Crystal  Case  Functional  Remark  Result
amorphous InGaZnO4  O atom (neighbours Ga at 1.89 Å (which has 4 O), Zn at 1.96 Å (5 O), In at 2.14 Å (4 O), Zn at 2.16 Å (5 O); 2.71 Å from the defect) at interstitial H (charge -1; as H on metal; nearest metals Zn at 1.8 Å, In at 2.0 Å, Ga at 2.8 Å, Ga at 3.1 Å and In at 3.2 Å)  HSE06 ΔSCF on r2SCAN geometries  not checked against measurements; a learned potential made the glass; usually not the lowest form at this charge; without the cell's charged background, about 0.2 eV higher per unit of positive charge  O 1s BE shift vs. mean O BE of the defect-free film 0.03 eV
OH-terminated α-cristobalite SiO2(101) bearing 4.9 single Si–OH groups per square nanometer  O atom (in a molecule with no bond to the surface; bonded to C; accepting 2 H bonds from O) of intact adsorbed MeCHO, coverage 0.61 per nm²  HSE06 ΔSCF on r2SCAN+rVV10 geometries  not checked against measurements; at best metastable, as a reacted form is lower; less sure, as electrons probably drifted into a level that the hole pulls down  core-level O 1s binding-energy shift (relative to O bonded to C in gaseous MeCHO) 0.46 eV
amorphous indium gallium zinc oxide with an atomic ratio of In:Ga:Zn = 1:3:2  O atom (neighbours Ga at 1.83 Å (which has 4 O), Zn at 1.92 Å (4 O), Zn at 1.92 Å (4 O); 3.5 Å from the defect) at an O vacancy (charge 0; the missing O was bonded to 2 In and 1 Ga; nearest metals Ga at 1.6 Å, In at 1.7 Å, In at 2.2 Å, Zn at 2.7 Å and Ga at 2.7 Å)  r2SCAN ΔSCF  not checked against measurements; a learned potential made the glass  O 1s BE shift vs. mean O BE of the defect-free film -0.32 eV
model 3 of the SiO2/Si(001) interface  O atom (bonded to 2 Si at 1.61 to 1.64 Å with an angle of 166°; 1.6 Å from the defect's centre; 0.3 Å into the amorphous SiO2 from the interface) at a Si dangling bond (backed by two Si and one O) (charge 0; spin moment 1 μB; 0.8 Å into the Si from the interface) in a stack  r2SCAN ΔSCF on HSE06 geometries  atoms' shifts narrowly missed their lab check; one small model of the interface; the mean of any spin-split line  O 1s binding energy shift with respect to the same atom without the defect -0.03 eV
amorphous In-Ga-Zn oxide (In:Ga:Zn = 2:2:1)  O atom (neighbours In at 2.09 Å (which has 6 O), In at 2.14 Å (6 O), In at 2.15 Å (5 O), Zn at 2.15 Å (5 O)), defect-free, quenched sample 2  LAK ΔSCF on r2SCAN geometries  not checked against measurements; a learned potential made the glass  O 1s BE shift vs. mean O BE of the defect-free film -0.05 eV
Ir(111) with one fcc-bound O atom per four top-layer Ir atoms (2×2 periodicity)  O atom (bonded to H and C, and to Ir of the surface; donating an H bond to O) of intact adsorbed EtOH, coverage 0.98 per nm²  RPBE ΔSCF on r2SCAN+rVV10 geometries  not checked against measurements  core-level O 1s binding-energy shift (relative to O bonded to H and C in gaseous EtOH, after adding the adsorbate-free surface's work function) -0.54 eV